Simulation summary

* Mo3VNa2K2O12(001) slab (space group P4mm, No. 99): DFT (r2SCAN) surface energy σ 0.58 J/m²
* TiGa2MgO6 (space group R3, No. 146): DFT (r2SCAN) formation energy from the elements -2.63 eV atom⁻¹
* Ba2Fe3O8(11-1) slab (space group C2, No. 5): r2SCAN+U (remark: may be polar) surface energy σ 0.76 J/m²
* Sc3N(10-14) slab (space group P-3m1, No. 164): DFT (r2SCAN) workfunction 3.09 eV
* TlCrTe2 (space group Fd-3m): r2SCAN+rVV10 theoretical band gap 0.00 eV
* Y8Si (space group C2/m, No. 12): DFT (r2SCAN) D_calc 4.36 g/cc, E_compound − E_competing phases 56 meV/atom, cohesive energy 4.36 eV atom⁻¹, Fermi-level density of states 0.81 per eV per atom
* MoFeO3 (space group C2/m, No. 12): r2SCAN+U incompressibility 159 GPa
* NiSi3 (space group R-3m, No. 166): DFT (r2SCAN) formation energy from the elements -0.06 eV atom⁻¹
* V2Fe3O8 (space group Cmc21, No. 36): r2SCAN+U maximum on-site magnetic moment 3.92 μB, saturation magnetisation μ_0M_s 0.50 T, energy by which FM order is favored over the best competing order -82.1 meV per magnetic atom
* VRhGe (space group Pnma): DFT (r2SCAN) elastic shear modulus 78 GPa, E 204 GPa
* CoRb2O3 (space group Cmce, No. 64): DFT (r2SCAN) D_calc 4.07 g/cc, E_compound − E_competing phases -30 meV/atom, cohesive energy 3.93 eV atom⁻¹
* FeF3 (space group P6322), element: Fe: r2SCAN+U+V mean Hubbard parameter U from r2SCAN linear-response calculations 4.69 eV, mean linear-response V (metal–ligand, r2SCAN) 0.99 eV
* Mo3PN4 (space group P-42c, No. 112): r2SCAN+rVV10 maximum on-site magnetic moment 0.80 μB, saturation magnetisation μ_0M_s 0.03 T, absolute value of the spin polarization at E_F 30 %, energy by which FM order is favored over the best competing order -271 meV per magnetic atom
* CrGe3 (space group P6/mmm, No. 191): DFT (r2SCAN) D_calc 5.73 g/cc, E_compound − E_competing phases 148 meV/atom, cohesive energy 3.64 eV atom⁻¹, Fermi-level density of states 0.17 per eV per atom
* GdTiO3 (space group Pnma): r2SCAN+U formation energy from the elements -3.55 eV atom⁻¹
* Sc2BiTe (space group P63/mmc): r2SCAN, quasi-harmonic to first order thermal expansion coefficient along the c axis at 300 K calculated with r2SCAN 13.9 ppm/K
* rhombohedral perovskite CuLaO3: hybrid DFT (HSE06) theoretical band gap 1.79 eV
* SnAl2MgO6 (space group Pna21, No. 33): DFT (r2SCAN) formation energy from the elements -2.77 eV atom⁻¹
* Ga2AgAs (space group P1, No. 1): r2SCAN+rVV10 D_calc 6.70 g/cc, E_compound − E_competing phases 36 meV/atom, cohesive energy 3.27 eV atom⁻¹, Fermi-level density of states 0.15 per eV per atom
* NiMn3 (space group P4/mmm, No. 123): DFT (r2SCAN) (remark: the magnetic order is undecided) magnetic moment 1.19 μ_B/atom
* MgCu2Y2S5 (space group C2/c, No. 15): r2SCAN+rVV10 D_calc 4.39 g/cc, E_compound − E_competing phases 35 meV/atom, cohesive energy 5.02 eV atom⁻¹
* Tc4Re5Ge (space group Amm2, No. 38): DFT (r2SCAN) theoretical band gap 0.00 eV
* Al4CaAs4S (space group Amm2, No. 38): DFT (r2SCAN) cell volume per atom 23.0 Å³ per atom
* MgAl2O4 (magnesium aluminium oxide) (space group Cmcm, No. 63): DD-r2SCANH theoretical band gap 9.21 eV
* Pr2Cd6O10 (space group Cmc21, No. 36): DFT (r2SCAN) (remark: 4f levels left out) theoretical band gap 1.20 eV
* Ir2FeMn3 (space group Imma, No. 74): DFT (r2SCAN) cell volume per atom 13.4 Å³ per atom
* Tc3Ca2O8(110) slab (space group C2/m, No. 12): DFT (r2SCAN) surface energy σ 1.21 J/m²
* V2Pd3O10 (space group P42/mnm, No. 136): r2SCAN+rVV10 D_calc 6.30 g/cc, E_compound − E_competing phases 55 meV/atom, cohesive energy 4.85 eV atom⁻¹, Fermi-level density of states 0.14 per eV per atom
* V3Te2Se (space group Pmmn, No. 59): r2SCAN+rVV10 formation energy from the elements -0.44 eV atom⁻¹
* Cu2RhO2F (space group C2/m): DFT (r2SCAN) D_calc 6.38 g/cc, E_compound − E_competing phases 226 meV/atom, cohesive energy 4.06 eV atom⁻¹, Fermi-level density of states 0.34 per eV per atom
* Os2ScSb (space group Fm-3m, No. 225): DFT (r2SCAN) formation energy from the elements -0.21 eV atom⁻¹
* Ir2BiO7 (space group Aea2, No. 41): r2SCAN+rVV10 formation energy from the elements -0.93 eV atom⁻¹